Crystal & Space group & System & Functional & Result \\
\hline
K6Cd3O & C2/m & - & r²SCAN & mean density of states in a window of roughly ±0.2 eV centred on EF 0.515 states/eV per atom \\
Cr2O & P-3m1 & in the V2O lattice & HISS & mean density of states in a window of roughly ±0.2 eV centred on EF 0.249 states/eV per atom; spin polarisation near the Fermi level 48.18 %; largest on-site spin moment 2.074 μB \\
GaWCN & P3m1 & in the AlWCN lattice & LDA & mean density of states in a window of roughly ±0.2 eV centred on EF 0.228 states/eV per atom; Fermi-surface average of vF 4.566 10⁵ m/s \\
Pd2In3 & P-3m1 & - & r²SCAN+D3(BJ) & mean density of states in a window of roughly ±0.2 eV centred on EF 0.263 states/eV per atom \\